Formula, Case, Method, Remark, 0 K thermochemical threshold energy [eV]
gas-phase electron-impact dissociative ionization e + WCl2Br2 → WCl2Br⁺ + Br + 2e, -, CCSD(T)//ωB97X-D3(BJ), not checked against measurements; a ground state's spin is unsure, 11.30
the gas-phase dissociative electron attachment e⁻ + Zn(NMe2)2 → Zn(NMe2)⁻ + NMe2, -, PBE0-D3(BJ)//ωB97X-D3(BJ), not checked against measurements, 1.46
gas-phase ion-pair formation e⁻ + AlMe(OiPr) → AlMe⁺ + OiPr⁻ + e⁻, -, PBE0-D3(BJ)//ωB97X-D3(BJ), not checked against measurements, 9.41
gas-phase electron-impact dissociative ionization e + SiH3(NCO) → SiH2(NCO)⁺ + H + 2e, -, B2GP-PLYP-D3(BJ)//ωB97X-D3(BJ), not checked against measurements, 11.35
the gas-phase dissociative electron attachment e⁻ + GeH2 → GeH + H⁻, -, r²SCAN-D4//ωB97X-D3(BJ), not checked against measurements, 2.17
the gas-phase dissociative ionization e⁻ + WI → W⁺ + I + 2 e⁻, -, CCSD(T)//ωB97X-D3(BJ), "not checked against measurements; includes a large, rough spin-orbit shift", 10.46
gas-phase dissociative ionization e⁻ + InCl2(NEt2) → InCl(NEt2) + Cl⁺ + 2 e⁻, -, PBE0-D3(BJ)//ωB97X-D3(BJ), not checked against measurements, 16.55
the gas-phase dissociative ionization e⁻ + SiCl(OEt) → SiCl⁺ + OEt + 2 e⁻, -, ωB97M-V//ωB97X-D3(BJ), not checked against measurements; a structure keeps a stray imaginary mode, 11.94
gas-phase dissociative ionization e⁻ + HfCl4(NMe3) → HfCl3(NMe3)⁺ + Cl + 2 e⁻, -, ωB97M-V//ωB97X-D3(BJ), not checked against measurements, 10.49
gas-phase dissociative ionization e⁻ + MoMeCl5 → MoCl5 + CH3⁺ + 2 e⁻, -, r²SCAN-D4//ωB97X-D3(BJ), not checked against measurements, 10.59
gas-phase electron-impact dissociative ionization e + HCS → CS⁺ + H + 2e, -, PBE0-D3(BJ)//ωB97X-D3(BJ), not checked against measurements, 13.66
the gas-phase dissociative ionization e⁻ + Se(NH2)(NEtMe) → Se(NEtMe) + NH2⁺ + 2 e⁻, -, ωB97M-V//ωB97X-D3(BJ), not checked against measurements, 13.31
ion-pair production in the gas phase (e + WBr3 → WBr2⁺ + Br⁻ + e), -, PBE0-D3(BJ)//ωB97X-D3(BJ), not checked against measurements, 8.41
YCl2(NH3) + Cl⁺ + 2e⁻ channel in the electron ionization of gas-phase YCl3(NH3), -, r²SCAN-D4//ωB97X-D3(BJ), not checked against measurements, 18.67
gas-phase dissociative ionization e⁻ + Sn(OEt) → Sn⁺ + OEt + 2 e⁻, -, ωB97M-V//ωB97X-D3(BJ), not checked against measurements; a structure keeps a stray imaginary mode, 10.11
gas-phase dissociative ionization e⁻ + W(vinyl)F5 → W(vinyl)F4⁺ + F + 2 e⁻, -, PBE0-D3(BJ)//ωB97X-D3(BJ), not checked against measurements, 12.30
gas-phase electron-impact dissociative ionization ZnCl(O2CH) + e⁻ → O2CH⁺ (rearranged) + ZnCl + 2e⁻, -, PBE0-D3(BJ)//ωB97X-D3(BJ), not checked against measurements, 11.85
gas-phase dissociative electron attachment e⁻ + Si2 → Si⁻ + Si, parent molecule: disilicon, PBE0-D3(BJ)//ωB97X-D3(BJ), not checked against measurements, 1.90
ion-pair production in the gas phase (e + Al(O)H → AlH⁺ + O⁻ + e), -, CCSD(T)//ωB97X-D3(BJ), not checked against measurements, 12.11
the gas-phase dissociative ionization e⁻ + GeCl(NH2)3 → Ge(NH2)3 + Cl⁺ + 2 e⁻, -, CCSD(T)//ωB97X-D3(BJ), not checked against measurements, 17.20
gas-phase dissociative electron attachment e⁻ + Te(iPr)Cl → Te(iPr) + Cl⁻, -, ωB97M-V//ωB97X-D3(BJ), not checked against measurements; a structure keeps a stray imaginary mode, -0.91
"the gas-phase dissociative electron attachment e⁻ + 1,4-C6H4F2 → C6H4F⁻ (SMILES Fc1cc[c]cc1) + F", "parent molecule: 1,4-difluorobenzene", r²SCAN-D4//ωB97X-D3(BJ), not checked against measurements, 4.23
V(NH2) + O⁺ + 2e⁻ channel in the electron ionization of gas-phase VO(NH2), -, ωB97M-V//ωB97X-D3(BJ), not checked against measurements, 19.94
gas-phase dissociative ionization e⁻ + Zr(NMe2)(OH)3 → Zr(NMe2)(OH)2 + OH⁺ + 2 e⁻, -, PBE0-D3(BJ)//ωB97X-D3(BJ), not checked against measurements, 18.13